When Hf₀.₅Zr₀.₅O₂ in the antipolar Pbca structure, dual-substituted on the cation sublattice with 12.5% Sc and 6.25% W (stress-free, one quasi-random Hf13Zr13Sc4W2O64 cell) is calculated with r2SCAN+rVV10, the average AIM (Bader) charge of Sc is 2.14 e, the average AIM (Bader) charge of Hf is 2.73 e, the average AIM (Bader) charge of Zr is 2.69 e, the average AIM (Bader) charge of W is 3.14 e and the average AIM (Bader) charge of O is -1.33 e.
We ran r2SCAN+rVV10 on Sc/P co-doped orthorhombic Pbcn HfO₂ with 9.38% Sc and 9.38% P on the cation sites (stress-free, one quasi-random Hf26Sc3P3O64 cell) and found that its average AIM (Bader) charge of Sc is 2.13 e, its average AIM (Bader) charge of Hf is 2.73 e, its average AIM (Bader) charge of P is 3.71 e and its average AIM (Bader) charge of O is -1.38 e.